Calculations on YMoSe3 (P3m1) (+1.2% biaxial strain parallel to (0001)) with PBE+D3(BJ) yield a strain normal to the (0001) plane of -0.889 %.
With DFT-PBE, we obtain for Fe2Ni (P-3m1) (-1.2% biaxial strain in the (0001) plane) a strain normal to the (0001) plane of 0.586 %.